First-principles data

Ba2La2NiW2O12 in R-3m by r²SCAN+U → volumetric mass density 7.69 g cm⁻³
Rb4YNp3O12 in Im-3m by r2SCAN → net magnetization 0.1 μB/atom
Ba2SrBi2 in Cmc21 by r²SCAN+rVV10 → B/G ratio 2.01, compressional wave velocity 2.41 km s⁻¹, shear sound velocity 1.32 km s⁻¹, v_m 1.47 km s⁻¹, Debye temperature T_D 123 K, amorphous limit of the lattice thermal conductivity 0.22 W m⁻¹ K⁻¹
CuIrRhTi in F-43m, no. 216 by r2SCAN → heat of formation -0.5 eV per atom